r2SCAN+rVV10 run on a-Al2O3 with 7.2 F/nm², reaction Ru(tmm)(CO)3 → Ru(tmm)(CO)2* + CO (Ru(tmm)(CO)3 = tricarbonyl(trimethylenemethane)ruthenium) at a full inhibitor layer of aniline (bound by aniline → aniline*; 0.9 per nm²), 1.11 nm² periodic slab model (remark: an unconfirmed saddle; one patch of a glass that a learned potential made; the slab has a lower form) finished: reacting Ru···F separation at the transition state = 2.53 Å, reacting Ru···C separation at the transition state = 2.79 Å